1. β-Si3N4 in P63/m, Pt on Si's site: DD-RSH-CAM shortest Pt–N bond length, q = -1 1.96 Å, magnitude of the Pt displacement from its lattice site for defect charge -1 0.15 Å, shortest Pt–N bond length, q = -2 2.04 Å, magnitude of the Pt displacement from its lattice site for defect charge -2 0.23 Å, shortest Pt–N bond length, q = -3 2.00 Å, magnitude of the Pt displacement from its lattice site for defect charge -3 0.51 Å
2. dissociative electron attachment to gas-phase IrF2Cl2 yielding IrFCl2⁻ + F: ωB97M-V//ωB97X-D3(BJ) (remark: not checked against measurements) thermodynamic threshold energy at 0 K -0.15 eV
3. single N-for-O substitution in an amorphous oxide with cation composition In:Ga:Zn = 2:1:3, at an O site with original Zn–O bonds of 1.98 and 2.02 Å and In–O bonds of 2.07 and 2.23 Å, E_F at the CBM, referenced to ½N2 and ½O2: DFT-HSE06 (remark: a learned potential made the glass; not checked against measurements, and a related check on crystals missed; a single hole may be bound too weakly; one site in one model) defect formation energy, q = 0 5.03 eV
4. C in Fd-3m, no. 227, Mg_i center, net charge +2 per defect, number density 1 x 10^20/cm^3, scattering by free charge carriers excluded: PBEsol (partly with r2SCAN force constants) + T-matrix and Boltzmann transport (remark: the same calculation in r2SCAN missed its lab check on dopants that give free carriers; from a small supercell, whose images affect the defect strongly) average phonon-defect relaxation rate 1/τ at 4 THz, force-constant change only 1.2 ns⁻¹, average phonon-defect relaxation rate 1/τ at 6 THz, force-constant change only 6.9 ns⁻¹, average phonon-defect relaxation rate 1/τ at 8 THz, force-constant change only 27 ns⁻¹, average phonon-defect relaxation rate 1/τ at 12 THz, force-constant change only 160 ns⁻¹, average phonon-defect relaxation rate 1/τ at 16 THz, force-constant change only 190 ns⁻¹, average phonon-defect relaxation rate 1/τ at 24 THz, force-constant change only 280 ns⁻¹
5. chlorine-terminated m-HfO2(-111) with a Cl surface density of 9.2 nm⁻², reaction Hf* + 4 Cl* + 2 CH3OH(g) → Hf vacancy + HfCl2(OCH3)2(g) + 2 HCl(g) at a top Hf atom (originally bonded to 4 O and 3 Cl), 1.31 nm² supercell: RPBE//r2SCAN+rVV10 (remark: r2SCAN+rVV10 missed its lab check on which materials etch; includes the strain of a crowded layer; may include a rearrangement of the surface) total reaction energy per atom removed -2.14 eV
6. short-circuited capacitor of tetragonal P4mm KNbO3(001) with TiC(001) electrodes, 17 cation planes thick, ending in NbO2, rock-salt TiC strained to fit the film, abrupt single-domain model, planes counted from the interface that the polarization points away from: r2SCAN+rVV10 (remark: not checked against measurements; the electrode is strained by up to 8.1%) N(E_F) in cation plane 7 0.053 per eV per cation, N(E_F) in cation plane 8 0.0012 per eV per cation, N(E_F) in cation plane 9 0.11 per eV per cation, N(E_F) in cation plane 10 0.0024 per eV per cation, N(E_F) in cation plane 11 0.22 per eV per cation, N(E_F) in cation plane 12 0.0044 per eV per cation
7. initially clean TiN(100) with 5.6 nm⁻² of N replaced, each by 3 Cl, 0.71 nm² supercell: r2SCAN+rVV10 (remark: a rebuilt layer, which a real surface needn't reach; from a provisional projection) average Cl-Ti ICOHP for added Cl bonded to 2 Ti (at least one of them more than 0.6 Å above the Cl) -2.69 eV, bond order (ICOBI) averaged over the bonds from added Cl to its Ti neighbours (2 bonded, one or more over 0.6 Å higher than the Cl) 0.46
8. non-crystalline Ga2O3, Ga atom (bonded to 5 O; 2.76 Å from the defect) at interstitial H (charge -1; as a hydroxyl; nearest metals Ga at 2.4 Å, Ga at 2.7 Å, Ga at 2.8 Å, Ga at 2.9 Å and Ga at 3.1 Å): LAK on r2SCAN geometries (remark: such values missed their lab check; a learned potential made the glass; metals trap two of the electrons, and in HSE06 such forms are almost never as stable as charge +1) ⁷¹Ga C_Q 16.3 MHz
9. amorphous oxide with a metal composition of In:Ga:Zn = 1:3:2, O atom (bonded to 1 In, 1 Ga and 2 Zn; 3.08 Å from the defect) at interstitial H (charge -1; as a hydroxyl; nearest metals Zn at 2.3 Å, Ga at 2.4 Å, Ga at 2.4 Å, In at 2.8 Å and In at 3.2 Å): DFT-r2SCAN (remark: not checked against measurements; a learned potential made the glass; metals trap two of the electrons, and in HSE06 such forms are almost never as stable as charge +1; includes a lasting rearrangement of the glass; without the cell's charged background, about 0.2 eV higher per unit of positive charge; with the core hole its sign may differ) O 1s binding energy shift in the initial-state approximation, relative to the O mean in the pristine film 0.42 eV, O 1s BE shift (initial state only, same atom, defective minus pristine) 0.07 eV
10. a free-standing (101) film of 3 cation layers cut from non-polar orthorhombic (Pbcn) Hf0.5Zr0.5O2, indexed on a 4.9 × 5.7 × 5.2 Å cell, Hf and Zr in alternate planes, bare: r2SCAN+rVV10 (remark: not checked against measurements; the film left that phase as it relaxed, and what it became depends on the search) excess stress per surface in the direction of the 5.69 Å cell edge (positive values tensile) 1.29 N/m, surface excess stress per side of the slab, at right angles to the 5.69 Å cell axis (negative if compressive) 5.43 N/m, per-face excess shear stress magnitude along the 5.69 Å cell vector 0.07 N/m
11. gaseous MgHCl⁻, doublet, anion of: chlorohydridomagnesium: ωB97X-D3(BJ) interatomic distance d(Mg-H) 1.780 Å, interatomic distance d(Mg-Cl) 2.325 Å, angle Cl-Mg-H 118 degrees
12. OSG network (SiCOH) of composition Si22C22O33H66 with as many CH3 groups as silicon atoms, reaction Si-O + HBr → Si-Br + H-O of one molecule with one Si-O bond, cleavage of one 1.65 Å bond chosen for a low-lying product, between an attacked Si bonded to 3 O and 1 C and a leaving O bridging 2 Si at an angle of 128°: r2SCAN on r2SCAN+rVV10 geometries (remark: not checked against measurements; the glass is a bond-switching model) energy of the pre-reaction complex relative to the gas-phase molecule and the bare glass 0.11 eV
13. 3-layer stack of WSi2N4 in AbBcBbA BcCaCcB CbBaBbC stacking, anion positions in capital letters, lowest atomic plane first: optB86b-vdW (remark: not checked against measurements) lattice constant set equal to that of the freestanding monolayer 2.908 Å, interlayer adhesion energy per interface 28.77 meV/Å², change in electrostatic potential from the bottom vacuum to the top vacuum 141.0 mV, out-of-plane dipole moment per unit area P_2D (positive upward) 1.248 pC/m
14. Sc occupying Al sites at the coincidence-lattice interface of Al3Sc(111) against N-terminated TaN(0001) (WC structure), antisite areal density 1/0.87 nm⁻², 1:4 coincidence-site supercell, twisted by 0°, with -1.6% and -1.6% strain on TaN: DFT-PBEsol (remark: the same calculation in r2SCAN missed its lab check; an idealized interface, with no sites tried inside the TaN; the conductor would break within itself first; the fracture surfaces are metastable) Rice–Wang change in the work of separation per antisite atom on the TaN fracture surface (negative if embrittling) -2.66 eV
15. porous OSG low-k dielectric (SiCOH) with Si:CH3 = 3:2 (represented by Si27C18O45H54), reaction Si-O + NH3 → Si-NH2 + H-O of one molecule with one Si-O bond, cleavage of one 1.63 Å bond chosen for a low-lying product, between an attacked Si bonded to 3 O and 1 C and a leaving O bridging 2 Si at an angle of 138°: r2SCAN+rVV10 (remark: the glass is a bond-switching model) ΔZPE of the pre-reaction complex (vs. free molecule + bare glass) 0.04 eV, zero-point energy (ZPE) contribution to the transition state energy, referenced to the isolated molecule and the empty glass 0.06 eV, ZPE correction to the reaction energy (from the gas-phase molecule and pristine glass) 0.07 eV
16. amorphous oxide with a metal composition of In:Ga:Zn = 2:2:1, In atom (bonded to 5 O at 2.06 to 2.18 Å), pristine structure from quench run 2: LAK on r2SCAN geometries (remark: such values missed their lab check, which had only other elements; a learned potential made the glass; the sign means little, as η is near 1) C_Q(¹¹⁵In) 186 MHz